Simulation summary

compound	space group	theory	bulk modulus B [GPa]
La4Ni13	R-3m, rhombohedral	r²SCAN	101
NaMg6GaS8	Fm-3m, cubic	r²SCAN	76